Computed values

| Compound | Case | Method | Remark | Reaction energy for H2S(g) → S(absorbed) + H2(g) (negative if exothermic) [eV] | Energy relative to the adsorbed state S* [eV] |
|---|---|---|---|---|---|
| subsurface S interstitial at the Si-terminated CoSi2(111) surface | S areal density 2.0 nm⁻², energetically preferred site between 2.58 and 5.16 Å deep | RPBE on rescaled rev-vdW-DF2 geometries | the same calculation in rev-vdW-DF2 missed its lab check on pure metals; the thin clean slab is slightly more stable with its upper planes slid; metastable, as a structure with a displaced host atom lies over 1 eV lower | 3.55 | 4.24 |